HSE06 on r2SCAN geometries run on amorphous Ga-Zn mixed oxide with a molar Ga-to-Zn ratio of 5:1, Ga atom (bonded to 4 O at 1.81 to 1.88 Å), quenched sample no. 8, free of defects (remark: such values missed their lab check; a learned potential made the glass; the sign means little, as η is near 1) finished: ⁷¹Ga quadrupolar coupling constant C_Q = 10.3 MHz
LAK on r2SCAN geometries run on amorphous indium gallium zinc oxide with an atomic ratio of In:Ga:Zn = 1:4:1, Ga atom (bonded to 5 O; 3.60 Å from the defect) at an O vacancy (charge +2; the missing O was bonded to 1 In and 3 Ga; nearest metals Ga at 2.1 Å, Ga at 2.2 Å, Ga at 2.3 Å, In at 2.5 Å and Ga at 3.1 Å) (remark: such values missed their lab check; a learned potential made the glass; includes a lasting rearrangement of the glass) finished: ⁷¹Ga quadrupolar coupling constant C_Q = 19.0 MHz
LAK on r2SCAN geometries run on amorphous In-Ga mixed oxide with a molar In-to-Ga ratio of 1:2, Ga atom (bonded to 5 O; to 4 O without the defect; 2.43 Å from the defect) at interstitial H (charge +1; as a hydroxyl; nearest metals Ga at 2.3 Å, Ga at 2.4 Å, In at 2.5 Å, Ga at 3.0 Å and In at 3.0 Å) (remark: such values missed their lab check; a learned potential made the glass) finished: ⁷¹Ga quadrupolar coupling constant C_Q = -16.4 MHz
LAK on r2SCAN geometries run on amorphous Ga-Zn mixed oxide with a molar Ga-to-Zn ratio of 1:1, Ga atom (bonded to 4 O; 3.98 Å from the defect) at interstitial H (charge +1; as a hydroxyl; nearest metals Zn at 2.4 Å, Ga at 2.4 Å, Zn at 2.4 Å, Ga at 2.6 Å and Zn at 3.0 Å) (remark: such values missed their lab check; a learned potential made the glass) finished: ⁷¹Ga quadrupolar coupling constant C_Q = -18.4 MHz
r2SCAN meta-GGA run on amorphous In-Ga mixed oxide with a molar In-to-Ga ratio of 1:5, Ga atom (bonded to 4 O; 3.21 Å from the defect) at interstitial H (charge -1; as H on metal; nearest metals Ga at 1.6 Å, Ga at 1.7 Å, Ga at 2.7 Å, Ga at 3.1 Å and Ga at 3.1 Å) (remark: such values missed their lab check; a learned potential made the glass; usually not the lowest form at this charge) finished: ⁷¹Ga quadrupolar coupling constant C_Q = 13.7 MHz, asymmetry parameter of the nuclear quadrupole interaction = 0.20
LAK on r2SCAN geometries run on amorphous Ga-Zn mixed oxide with a molar Ga-to-Zn ratio of 2:1, Ga atom (bonded to 4 O; 2.90 Å from the defect) at interstitial H (charge +1; as a hydroxyl; nearest metals Zn at 2.3 Å, Ga at 2.4 Å, Ga at 2.9 Å, Zn at 3.0 Å and Ga at 3.1 Å) (remark: such values missed their lab check; a learned potential made the glass; includes a lasting rearrangement of the glass) finished: ⁷¹Ga quadrupolar coupling constant C_Q = 15.8 MHz
HSE06 on r2SCAN geometries run on amorphous In-Ga oxide (In:Ga = 1:1), Ga atom (bonded to 4 O; to 5 O without the defect; 2.86 Å from the defect) at an O vacancy holding two H (charge +2; as one H on metal and a hydroxyl; the missing O was bonded to 3 Ga; nearest metals Ga at 1.9 Å, Ga at 2.0 Å, Ga at 2.4 Å, In at 3.3 Å and Ga at 3.3 Å) (remark: such values missed their lab check; a learned potential made the glass) finished: ⁷¹Ga quadrupolar coupling constant C_Q = -24.7 MHz
r2SCAN meta-GGA run on amorphous indium gallium zinc oxide with an atomic ratio of In:Ga:Zn = 1:2:1, Ga atom (neighbours O at 1.89, 1.90, 1.92, 1.93 and 1.94 Å; nearest metal Ga at 3.03 Å; 2.58 Å from the defect) at interstitial H (charge +1; as a hydroxyl; nearest metals Ga at 2.3 Å, Ga at 2.6 Å, In at 2.7 Å, Ga at 2.8 Å and In at 3.0 Å) (remark: such values missed their lab check; a learned potential made the glass) finished: ⁷¹Ga quadrupolar coupling constant C_Q = 16.6 MHz, asymmetry parameter of the nuclear quadrupole interaction = 0.08
LAK on r2SCAN geometries run on amorphous indium gallium zinc oxide with an atomic ratio of In:Ga:Zn = 2:3:1, Ga atom (bonded to 4 O; 3.83 Å from the defect) at an O vacancy holding one H (charge -1; as H on metal; the missing O was bonded to 1 In, 2 Ga and 1 Zn; nearest metals Ga at 1.6 Å, Ga at 1.8 Å, Zn at 2.5 Å, In at 2.8 Å and Ga at 3.3 Å) (remark: such values missed their lab check; a learned potential made the glass; metals trap two of the electrons, and in HSE06 such forms are almost never as stable as charge +1) finished: ⁷¹Ga quadrupolar coupling constant C_Q = -22.7 MHz
HSE06 on r2SCAN geometries run on amorphous In-Ga-Zn oxide (In:Ga:Zn = 2:1:3), Ga atom (bonded to 4 O; 3.24 Å from the defect) at interstitial H (charge +1; as a hydroxyl; nearest metals Ga at 2.4 Å, Zn at 2.6 Å, Zn at 2.7 Å, In at 2.7 Å and Ga at 3.0 Å) (remark: such values missed their lab check; a learned potential made the glass) finished: ⁷¹Ga quadrupolar coupling constant C_Q = -14.1 MHz
HSE06 on r2SCAN geometries run on amorphous InGaZnO4 cooled from the melt at 3 K/ps, Ga atom (bonded to 5 O; 3.07 Å from the defect) at an O vacancy (charge +2; the missing O was bonded to 1 Ga and 2 Zn; nearest metals Zn at 2.1 Å, Ga at 2.1 Å, Zn at 2.9 Å, In at 2.9 Å and Ga at 3.1 Å) (remark: such values missed their lab check; a learned potential made the glass; includes a lasting rearrangement of the glass) finished: ⁷¹Ga quadrupolar coupling constant C_Q = -15.9 MHz
HSE06 on r2SCAN geometries run on amorphous Ga2O3, Ga atom (neighbours O at 1.82, 1.84 and 1.88 Å; H at 1.58 Å; nearest metal Ga at 3.03 Å; 1.58 Å from the defect) at an O vacancy holding one H (charge +1; as H on metal; the missing O was bonded to 3 Ga; nearest metals Ga at 1.7 Å, Ga at 1.9 Å, Ga at 2.3 Å, Ga at 3.0 Å and Ga at 3.7 Å) (remark: such values missed their lab check; a learned potential made the glass) finished: ⁷¹Ga quadrupolar coupling constant C_Q = -11.9 MHz, asymmetry parameter of the nuclear quadrupole interaction = 0.66
HSE06 on r2SCAN geometries run on amorphous indium gallium zinc oxide with an atomic ratio of In:Ga:Zn = 1:3:6, Ga atom (bonded to 4 O; 3.65 Å from the defect) at interstitial H (charge -1; as a hydroxyl; nearest metals Zn at 2.5 Å, Ga at 2.5 Å, Zn at 2.5 Å, Ga at 2.7 Å and Zn at 3.0 Å) (remark: such values missed their lab check; a learned potential made the glass; metals trap two of the electrons, and in HSE06 such forms are almost never as stable as charge +1; includes a lasting rearrangement of the glass) finished: ⁷¹Ga quadrupolar coupling constant C_Q = -11.4 MHz
r2SCAN meta-GGA run on amorphous In-Ga mixed oxide with a molar In-to-Ga ratio of 2:1, Ga atom (bonded to 4 O at 1.82 to 2.00 Å), quenched sample no. 6, free of defects (remark: such values missed their lab check; a learned potential made the glass) finished: ⁷¹Ga quadrupolar coupling constant C_Q = -31.9 MHz, asymmetry parameter of the nuclear quadrupole interaction = 0.87
r2SCAN meta-GGA run on amorphous indium gallium zinc oxide with an atomic ratio of In:Ga:Zn = 2:1:2, Ga atom (bonded to 4 O; 3.63 Å from the defect) at an O vacancy (charge +2; the missing O was bonded to 1 In, 1 Ga and 1 Zn; nearest metals Zn at 2.7 Å, Zn at 2.7 Å, Ga at 2.8 Å, In at 3.1 Å and Ga at 3.6 Å) (remark: such values missed their lab check; a learned potential made the glass; includes a lasting rearrangement of the glass) finished: ⁷¹Ga quadrupolar coupling constant C_Q = 18.9 MHz, asymmetry parameter of the nuclear quadrupole interaction = 0.31
HSE06 on r2SCAN geometries run on amorphous indium gallium zinc oxide with an atomic ratio of In:Ga:Zn = 5:1:3, Ga atom (bonded to 4 O; 2.71 Å from the defect) at interstitial H (charge -1; as a hydroxyl; nearest metals Zn at 2.6 Å, In at 2.6 Å, Ga at 2.6 Å, Zn at 2.6 Å and Ga at 2.7 Å) (remark: such values missed their lab check; a learned potential made the glass; it may ionize in a larger cell; metals trap two of the electrons, and in HSE06 such forms are almost never as stable as charge +1; includes a lasting rearrangement of the glass) finished: ⁷¹Ga quadrupolar coupling constant C_Q = -22.1 MHz